Simulation summary

When a neutral Pt vacancy (site 2 of 2) in Ti2Pt2SSe7 in P3m1 (36-atom cell, from the pure elements) is calculated with r²SCAN+D3(BJ), the formation energy is 3.49 eV.

When neutral iron on the niobium site (Fe_Nb) in Ba2FeNbO6 (barium iron niobate) in P4/mmm (40 atoms per supercell, pure elements as reference) is calculated with HSE06 (remark: not the ground state; doubtful: it includes the strain energy of another functional's geometry), the formation energy is 6.47 eV.